Crystal	Symmetry	Functional	Result
Fe₃Y₂B₆	Cmmm	r2SCAN	maximum spin moment within an atomic sphere 2.26 μ_B
Cu₃PdLa₂P₄	P4̄m2	r2SCAN	zz component of the La electric-field-gradient tensor in its principal axis system 1.07 ×10²¹ V/m²; EFG asymmetry (La) 0.76; magnitude of the La quadrupole coupling constant 5.31 MHz; La NQR frequency ν_NQR (highest line) 1.07 MHz
FeNi	C2/m	r2SCAN	Bader volume averaged over Fe sites 10.9 Å3; Bader volume averaged over Ni sites 11.6 Å3
Rh₅Nb₄As₅	I4̄	HSE06	calculated min. direct gap 1.74 eV; calculated Eg (with SOC) 1.46 eV
half-Heusler BiRhHf	-	r2SCAN	r²SCAN energy gap without spin-orbit interaction 0.52 eV
BaTcP₂O₈	C2/m	r2SCAN	average volume per atom 13.9 Å3/atom
ScBiSe₃	P2₁/m	r2SCAN+rVV10 shifted to the HSE06 gap	n(0) 3.16; clamped-ion dielectric permittivity ε(∞) 10.0; RI at 589 nm 3.82; zero-frequency electronic birefringence Δn(0) 0.201; birefringence Δn at 589 nm 0.400; direct absorption onset at α = 1 μm⁻¹ 2.02 eV
Pb₃CuHf₅	P6₃/mcm	r2SCAN	L* 75; a* coordinate in CIELAB color space -2; b* (CIELAB color) 1; CIELAB chroma C* 2
Hf4SiAs	P4/mcc	r2SCAN	mean imaginary part of the interband dielectric function from 800 to 2500 nm 27
Nb5Pt4Zn	P4/mmm	r2SCAN	modulus of rigidity 115 GPa; tensile modulus 295 GPa; Poisson's ratio (μ) 0.28; mass per unit volume 13.5 g/cm³; K 224 GPa; universal elastic anisotropy index 1.0
CdNa₄TeO₆	C2	r2SCAN	Bader volume averaged over Na sites 8.1 Å3; Bader volume averaged over Cd sites 14.9 Å3; Bader volume averaged over Te sites 8.8 Å3; Bader volume averaged over O sites 15.3 Å3
Al₃PdMn₂	P4/mmm	r2SCAN	calculated energy gap 0.00 eV